DFT results

LuSb3O6 (Pc) by HSE06 -> theoretical band-gap energy 3.70 eV
KYSnS4 (P-1), start: r²SCAN by GW (G₀W₀@r²SCAN) -> theoretical band-gap energy 3.20 eV
Rb3KLi2Y2(O2)F10 (C2/c) by HSE06 -> theoretical band-gap energy 5.71 eV
Li2InAlSi2 (I-42d) by G0W0 with spin-orbit coupling -> theoretical band-gap energy 0.65 eV
SiC (R-3m) by HSE06 -> theoretical band-gap energy 1.13 eV [observed: SiC (α, P63mc): band gap = 3.03 eV (0 K, indirect)]
Cs2SnSb2 (Ibam) by r²SCAN+rVV10 -> theoretical band-gap energy 0.83 eV
SnGe3Te4 (R3m) by HSE06 -> theoretical band-gap energy 0.22 eV
Hg6TeO6F6 (R-3) by HSE06 -> theoretical band-gap energy 1.08 eV
Si7Se12S2 (I-4) by HSE06 -> theoretical band-gap energy 3.64 eV
Sr4Al2TaNbO12 (P4/mmm) by HSE06 -> theoretical band-gap energy 4.68 eV
SnGeSe2 (R3m) by HSE06 -> theoretical band-gap energy 0.52 eV
Ti2SnO6 (C2/c) by TASK -> theoretical band-gap energy 3.45 eV